First-principles data

DFT (r2SCAN) run on Cd2Ir2AlSn3 (space group Cm) finished: N(E) within ~0.4 eV of EF = 0.306 states/eV per atom, mixing enthalpy with respect to Cmcm CdIrSn2 and Cmcm CdIrAl2 = -4.049 meV per atom
DFT (r2SCAN) run on La2Ni2O5 (space group C2/c) finished: maximum local spin moment = 1.591 Bohr magnetons
HISS run on rhombohedral nickel carbide, F_C, substituted fraction x = 1/8 (remark: doubtful: the average over energy may be far from the value at the Fermi level itself, and can even change the other way) finished: N(E) within ~0.4 eV of EF = 0.297 states/eV per atom
DFT (r2SCAN) run on Ta5Mo3 (space group P4/mmm) finished: N(E) within ~0.2 eV of EF = 0.890 states/eV per atom